Calculated properties

r²SCAN ΔSCF on r²SCAN+rVV10 geometries gives a C atom (bonded to H and C, and to O of the surface) of intact adsorbed C2H2 on hydroxylated monoclinic HfO2(-111), with 2.3 terminal OH and 2.3 bridging OH per nm² (coverage 0.76 per nm²) (remark: not checked against measurements; a bond of the surface opens) a C 1s XPS chemical shift vs. C bonded to both H and C in the free C2H2 molecule of -0.87 eV, an initial-state contribution to the C 1s core-level shift relative to C bonded to H and C in gaseous C2H2 of 1.39 eV and a ΔEFS(C 1s) relative to C bonded to H and C in gas-phase C2H2 of -2.26 eV.

r²SCAN ΔSCF on r²SCAN+rVV10 geometries predicts that a C atom (bonded to 3 H and N; one of 6 alike) of intact adsorbed SiH(NMe2)3 on bare NiAl(110) (coverage 1.08 per nm²) (remark: not checked against measurements; at best metastable, as a reacted form is lower; the hole is probably overscreened in this small cell) has an EB(C 1s) + Φ(adsorbate-free surface) − EB(C 1s, C bonded to 3 H and N in gas-phase SiH(NMe2)3) of -0.04 eV.

r²SCAN ΔSCF on r²SCAN+rVV10 geometries gives a C atom (in C8H11O2Si; bonded to H and 2 C; one of 5 alike) of the adsorbed product of the step Si-H* + SiPh(OMe)3 → Si-SiPh(OMe)2* + MeOH on Si(100)-(2×1), with one H on each dimer atom (coverage 0.85 per nm²) (remark: not checked against measurements; the product may have lower forms; less sure, as electrons probably drifted into a level that the hole pulls down) a core-level C 1s binding-energy shift (relative to C bonded to H and 2 C in gaseous SiPh(OMe)3, a mean over 2 such atoms) of -0.84 eV and a final-state (screening) part of the C 1s shift (relative to C bonded to H and 2 C in gaseous SiPh(OMe)3, a mean over 2 such atoms) of -1.19 eV.

RPBE ΔSCF on r²SCAN+rVV10 geometries predicts that a C atom (bonded to 3 H and Si; one of 3 alike) of intact adsorbed SiMe3(NMe2) on Ir(111), with a quarter layer of O in fcc hollows (2×2) (coverage 0.98 per nm²) (remark: not checked against measurements; at best metastable, as a reacted form is lower) has a core-level C 1s binding-energy shift (relative to C bonded to 3 H and Si in gaseous SiMe3(NMe2), after adding the adsorbate-free surface's work function) of -0.25 eV.

r²SCAN ΔSCF on r²SCAN+rVV10 geometries gives a C atom (in C6H8Ru; bonded to 2 H and 2 C; one of 2 alike) of reacted (benzene)(1,3-cyclohexadiene)ruthenium (split into C6H8Ru (on O and Ru) and C6H6 (with no bond to the surface)) on Ru(0001) slab with an ordered (2×2) overlayer of O adatoms in threefold hcp positions (¼ monolayer) (surface coverage 0.99 nm⁻²) (remark: not checked against measurements; other products may be lower) a core-level C 1s binding-energy shift (relative to C bonded to 2 H and 2 C in gaseous Ru(C6H6)(chd), after adding the adsorbate-free surface's work function) of 0.35 eV, an initial-state part of the C 1s shift (relative to C bonded to 2 H and 2 C in gaseous Ru(C6H6)(chd), after adding the adsorbate-free surface's work function) of 2.01 eV and a final-state (screening) part of the C 1s shift (relative to C bonded to 2 H and 2 C in gaseous Ru(C6H6)(chd), after adding the adsorbate-free surface's work function) of -1.66 eV.

r²SCAN ΔSCF on r²SCAN+rVV10 geometries gives a C atom (bonded to H and 2 C; one of 4 alike) of intact adsorbed benzotriazole on CoSi2(111) (bare, Si-Co-Si termination) (surface coverage 0.91 nm⁻²) (remark: not checked against measurements) a core-level C 1s binding-energy shift (relative to C bonded to H and 2 C in gaseous benzotriazole, a mean over 4 such atoms, after adding the adsorbate-free surface's work function) of -0.71 eV, an initial-state part of the C 1s shift (relative to C bonded to H and 2 C in gaseous benzotriazole, a mean over 4 such atoms, after adding the adsorbate-free surface's work function) of 1.82 eV and a final-state (screening) part of the C 1s shift (relative to C bonded to H and 2 C in gaseous benzotriazole, a mean over 4 such atoms, after adding the adsorbate-free surface's work function) of -2.53 eV.

r²SCAN ΔSCF on r²SCAN+rVV10 geometries predicts that a C atom (bonded to H and 2 C, and to Al of the surface; C-C 1.41 to 1.48 Å, C-surface Al 2.14 Å) of adsorbed Pt(MeCp)Me3 (with a ligand detached from its metal) on bare AlN(10-10) (coverage 1.08 per nm²) (remark: not checked against measurements; partly dissociated, with a bond stretched by over 18%) has a core-level C 1s binding-energy shift (relative to C bonded to H, 2 C and Pt in gaseous Pt(MeCp)Me3, 1.41, 1.43 and 2.33 Å from its heavy neighbours) of -1.15 eV, an initial-state part of the C 1s shift (relative to C bonded to H, 2 C and Pt in gaseous Pt(MeCp)Me3, 1.41, 1.43 and 2.33 Å from its heavy neighbours) of -0.10 eV and a final-state (screening) part of the C 1s shift (relative to C bonded to H, 2 C and Pt in gaseous Pt(MeCp)Me3, 1.41, 1.43 and 2.33 Å from its heavy neighbours) of -1.05 eV.

HSE06 ΔSCF on r²SCAN+rVV10 geometries predicts that a C atom (bonded to H and 2 C; one of 5 alike) of intact adsorbed aniline on bare amorphous InGaZnO4 (coverage 0.86 per nm²) (remark: not checked against measurements; one small patch, and a learned potential made the glass) has a carbon 1s core-level binding-energy shift relative to C bonded to H and 2 C in gaseous aniline, a mean over 5 such atoms of 0.97 eV.

r²SCAN ΔSCF on r²SCAN+rVV10 geometries predicts that a C atom (bonded to 3 H and N; C-N 1.49 Å; one of 2 alike) of intact adsorbed ZrCp(NMe2)3 on bare β-Si3N4 (0001) surface (surface coverage 0.67 nm⁻²) (remark: not checked against measurements; the surface is metastable, as it has a lower form; partly dissociated, with a bond stretched by over 18%) has a C 1s CLS w.r.t. C coordinated to 3 H and 1 N in the free CpZr(NMe2)3 molecule of 0.37 eV, an initial-state part of the C 1s shift (relative to C bonded to 3 H and N in gaseous ZrCp(NMe2)3) of 1.47 eV and a final-state (screening) part of the C 1s shift relative to C bonded to 3 H and N in gaseous ZrCp(NMe2)3 of -1.10 eV.

r²SCAN ΔSCF on r²SCAN+rVV10 geometries predicts that a C atom (in C3H8N; bonded to 3 H and C) of reacted Hf(NEtMe)4 (split into C9H24HfN3 (on Mo and O) and C3H8N (on Mo)) on Mo(110), with half a layer of O in threefold hollows (2×1) (coverage 0.55 per nm²) (remark: not checked against measurements; other products may be lower) has a core-level C 1s binding-energy shift (relative to C bonded to 3 H and C in gaseous Hf(NEtMe)4, after adding the adsorbate-free surface's work function) of -0.30 eV, an initial-state part of the C 1s shift (relative to C bonded to 3 H and C in gaseous Hf(NEtMe)4, after adding the adsorbate-free surface's work function) of 1.32 eV and a final-state (screening) part of the C 1s shift (relative to C bonded to 3 H and C in gaseous Hf(NEtMe)4, after adding the adsorbate-free surface's work function) of -1.62 eV.

RPBE ΔSCF on r²SCAN+rVV10 geometries predicts that a C atom (bonded to H, N and C, and to Pd of the surface; one of 2 alike) of intact adsorbed pyridine on adsorbate-free Pd (111) facet (surface coverage 0.95 nm⁻²) (remark: not checked against measurements) has a core-level C 1s binding-energy shift (relative to C bonded to H, N and C in gaseous pyridine, after adding the adsorbate-free surface's work function) of -1.33 eV.

r²SCAN ΔSCF on r²SCAN+rVV10 geometries predicts that a C atom (in C2H6N; bonded to 3 H and N, and to La of the surface; C-N 1.47 Å, C-surface La 3.06 Å) of the adsorbed product of the step Hf(NMe2)4 → Hf(NMe2)3* + NMe2* on bare h-La2O3(0001) (surface coverage 0.83 nm⁻²) (remark: not checked against measurements; the product may have lower forms; a little less sure, as it converged slowly) has a C 1s core-level shift (CLS) vs. C bonded to 3 H and N in gas-phase TDMAH, averaged over 8 such atoms of -1.08 eV and a final-state (screening) contribution to the C 1s core-level shift relative to C bonded to 3 H and N in gaseous Hf(NMe2)4, a mean over 8 such atoms of -1.28 eV.